Calculated properties

We ran DFT-PBEsol on a Ta-on-vanadium substitution in AuPdV2S4 (P-3m1) (1 in 8) and found that its lattice parameter along the a axis is 3.128 Å, its c is 15.04 Å, its mean dopant–neighbour distance over the 6 closest atoms is 2.394 Å and its volumetric strain based on volume per atom is 1.758 %. We ran r²SCAN+D3(BJ) on a neutral S vacancy (site 3 of 5) in Ti4HfS10 (P-3m1) (45-atom cell, from the pure elements) and found that its energy of formation is 2.4 eV. We ran DFT-r2SCAN on Y2Fe3RuAs2P2 (C2) and found that its average nearest-neighbor distance around Ru (CN = 4) is 2.331 Å and its average nearest-neighbor distance around Fe (CN = 4) is 2.259 Å. When a Zn-on-Ni substitution in nickel trialuminide (Pmmm) (1 in 8) is calculated with DFT-PBEsol, the density of states N(E) averaged over approximately E_F ± 0.4 eV is 0.387 states/eV per atom. When O substituting for N (site 1 of 3) in HfTi5N5 (P-1) (1 in 15) is calculated with GAM, the density of states N(E) averaged over approximately E_F ± 0.4 eV is 0.502 states/eV per atom. We ran DFT-HSE06 on MoYN3 (C2/c) and found that its calculated direct band gap is 3.216 eV. When the (10-10) surface of Y2Mg6Ca (P6/mmm) (15.6 Å film) is calculated with DFT-r2SCAN, the work function φ is 3.8 eV. We ran AM05 on a Sn-on-As substitution in KDP-type H6AsNO4 (1 in 4) (remark: doubtful: it includes the strain energy of another functional's geometry) and found that its substitutional energy is 2.3 eV. When a neutral Cu vacancy in Al2CuPt2Ru (P-4m2) (24-atom cell) is calculated with EV93, the density of states N(E) averaged over approximately E_F ± 0.4 eV is 0.727 states/eV per atom. When a Na-on-Ba substitution in Nb5Ba2O9 (P4/mmm) (1 in 4) is calculated with MACE-MPA-0 (machine-learned potential), the substitutional energy is 1.9 eV. We ran DFT-PBEsol on Cs4Cu2SbBi (Amm2) and found that its formation energy from the elements is -0.3 eV/atom. When the (11-20) surface of Al2In3PSb4 (R3m) (4.4 Å film) is calculated with DFT-r2SCAN, the IP is 5.3 eV. We ran DFT-PBEsol on Ca5SrSe6 (P-62m) and found that its calculated electronic band gap is 1.6 eV. When Na2NiO2 (Cmc21) is calculated with PBEsol+DMFT, the largest long-lived d-shell local moment in the paramagnetic state is 1.813 μ_B and the highest instantaneous on-site magnetic moment of the d electrons is 1.887 μ_B. We ran DFT-PBEsol on a neutral Zr vacancy in Zr2Ta2WC5 (C2/m) (30-atom cell) and found that its density of states N(E) averaged over approximately E_F ± 0.4 eV is 0.302 states/eV per atom. When the (001) surface of V2NiS4 (C2/m) (5.2 Å film) is calculated with HSEsol, the work function φ is 5.5 eV. We ran DFT (LDA) on the (100) surface of W2RuPt (I4/mmm) (7.8 Å film) and found that its work function φ is 4.7 eV. When the (110) surface of CaLi2Ge (Fm-3m) (11.6 Å film) is calculated with SCAN+rVV10 (remark: doubtful: it includes the strain energy of another functional's geometry), the specific surface energy is 0.9 J/m². We ran DFT-PBEsol on Rh2Zn (I4/mmm) and found that its formation energy from the elements is -0.2 eV/atom. When a neutral In vacancy (next to 3 N and 1 P) in Al2In4N3P3 (Cm) (36-atom cell) is calculated with DFT-r2SCAN, the mean radial displacement of the defect's first coordination shell (positive outward) is 0.274 Å and the largest host-atom relaxation distance is 0.493 Å. We ran optB86b-vdW on the (100) surface of WMo (P4/nmm) (11.1 Å film) (remark: doubtful) and found that its density of states N(E) averaged over approximately E_F ± 0.2 eV is 0.770 states/eV per atom. When B5SbAs4 (R3m) is calculated with DFT-r2SCAN, the lattice parameter along the a axis is 3.455 Å, the c is 42.35 Å, the D_calc is 5.410 g/cm3, the average nearest-neighbor distance is 2.082 Å and the shortest nearest-neighbor distance is 2.048 Å. We ran DFT-r2SCAN on a neutral Rb vacancy in CsRbAuP (P21/m) (32-atom cell, from the pure elements) and found that its energy of formation is 1.1 eV. When a Cs-on-Ba substitution (7-fold site) in VBa3O6 (Cmc2_1) (8.33% Cs) is calculated with DFT-PBEsol (remark: doubtful: the cells may differ in a second way, such as a distortion that only some of them made, so their differences needn't come from the stated change), the net spin magnetic moment per cell is 5 μ_B.